First-principles data

compound, space group, system, functional, result, experiment
HfZrO4, "P21/m, monoclinic", -, DFT-PBE, calculated smallest valence-to-conduction band gap at the same k-point 4.337 eV, -
Pb6S3SeTe2, C2/m, -1.6% uniaxial strain along [100], DFT-PBE, cell volume per atom 30.0 Å³/atom, -
BaCaTi2O6, "P4/mmm, tetragonal", under biaxial strain of +1.5% in the (001) plane, rigid-ion Morse (force field), strain energy Es 4.146 meV per atom; average in-plane stress (σxx + σyy)/2 (tensile > 0) 3.580 GPa, -
SbGa2P2As, Imm2, -3% biaxial strain in the (100) plane, DFT-PBE, DOS near EF (about ±0.2 eV) 0.180 states/eV per atom; strain energy Es 17.57 meV per atom; average in-plane stress (σxx + σyy)/2 (tensile > 0) -4.005 GPa, -
8H-SiC, "P63mc, hexagonal", under biaxial strain of +2% in the (0001) plane, DFT-PBEsol, lattice parameter a 3.141 angstrom; c-axis length 20.05 angstrom; ρ 3.109 g/cc; mean NN distance 1.893 angstrom; smallest first-neighbour distance of carbon 1.891 angstrom; d_max from C to its first coordination shell 1.916 angstrom, "unstrained SiC (8H, P63mc): a = 3.078, c = 20.108 Å; unstrained SiC (alpha, wurtzite, P63mc): density 3.21 g/cm³ (300 K)"
RuPt, "P4/mmm, tetragonal", under biaxial strain of -0.8% in the (001) plane, DFT-PBEsol, cell volume per atom 14.0 Å³/atom, -
alpha-quartz GeO2, "P3221, trigonal", under biaxial strain of +2.4% in the (0001) plane, DFT-PBE, calculated band gap 3.13 eV, "unstrained GeO2 (hexagonal, quartz type, P3121): band gap 6.6 eV"
wurtzite AlAs, "P63mc, hexagonal", -, WC, calculated band gap 1.62 eV, AlAs (F-43m): band gap 2.2 eV (0 K)